DFT results

Calculations on tetragonal rubidium titanium tungsten nitride (Rb₂TiWN₄) (space group No. 82) with MS-PBEl yield an energy of formation of -0.71 eV/atom.
Calculations on hexagonal Ca-Ga-Bi compound CaGa₂Bi₂ (space group No. 194) with DFT-PBEsol yield an energy of formation of -0.28 eV/atom.